{"compound": "reaction MoCp(CO)2(NO)* → MoCp(CO)2* + NO* on Mo(111)", "method": "harmonic transition-state theory on RPBE//rev-vdW-DF2", "remark": "it probably has a faster way to split", "200 °C forward rate constant, log10(k/s⁻¹)": 13.0, "300 °C forward rate constant, log10(k/s⁻¹)": 13.0, "400 °C forward rate constant, log10(k/s⁻¹)": 13.0, "log₁₀(k_−1/s⁻¹), reverse step, per site with θ = 1 for each reacting adsorbate, T = 300 °C": 13.1, "log10 of the reactive sticking coefficient at 300 °C": 0.0}